Q: What does rev-vdW-DF2 give for the band of the O-H stretch of OH bonded to Si (one mode per cell) at the reacting site before the step O-H* + O-MoCl4* → (O)2MoCl3* + HCl (earlier: MoCl5 binds at O-H and loses Cl as HCl) on amorphous SiO2 with 4.1 OH per nm² (1.5 nm² cell) (remark: not checked against measurements; one small patch, and a learned potential made the glass)?
A: The integrated IR absorption intensity per cell, polarised along the surface normal is 55 km/mol.

Q: What does DFT-PBEsol give for the band of the bend of SiH bonded to Cl and two Si (the higher in wavenumber of 2 such; one mode per cell) at the reacting site before the step Cl* + H* → HCl(g) (with one atom from each of two neighbouring top atoms that aren't dimerised (SiH-Cl and SiH-H); each site atom also has an outer H) on Si(001)-2×1 with adsorbed H on all spectator sites (2.4 nm² cell) (remark: not checked against measurements; rough, from few k-points)?
A: The IIR per cell (in-plane, x + y) is 2.6 km/mol.